Calculated properties

We ran optB88-vdW on monoclinic ordered Cs2Si0.5Ge0.5S3 (Cm) and found that its energy of mixing ΔE_mix (reference states: Cs2SiS3 and Cs2GeS3, both in space group C2/m) is 0.788 meV/atom.

When rhombohedral ordered Si0.5Ge0.3Sn0.2 (R3m) (pressure: 4 GPa) is calculated with r2SCAN+rVV10+SOC, the density of states N(E) averaged over approximately EF ± 0.2 eV is 0.068 states/eV per atom.

When orthorhombic ordered InP0.6Sb0.4 (Imm2) is calculated with PBEsol, the calculated bandgap is 0.00 eV.

When tetragonal AgCuMgSnTe4 (I-4) (+1% [001] uniaxial strain) is calculated with PBEsol, the lowest optical-branch frequency at the BZ center (negative for an imaginary mode) is 34.62 cm⁻¹.